DFT results

ZrCuGa2 in P4/nmm, at the lattice parameters of ZrCuSi2 by PBEsol -> electronic DOS in a window of about ±0.2 eV centered on the Fermi energy 0.514 states/eV per atom
AuSbSe2 in P4mm by LDA (VWN) (remark: doubtful) -> electronic DOS in a window of about ±0.2 eV centered on the Fermi energy 0.275 states/eV per atom
SnSi2Ge3 in P3m1, +3% (0001) biaxial strain, out-of-plane dimension fixed by PBEsol -> electronic DOS in a window of about ±0.2 eV centered on the Fermi energy 0.044 states/eV per atom, E_strain 20.48 meV/atom, average in-plane stress (σxx + σyy)/2 (tensile > 0) 4.359 GPa
Zr2SiAs in Pmn2_1 by PBEsol -> electronic DOS in a window of about ±0.2 eV centered on the Fermi energy 0.441 states/eV per atom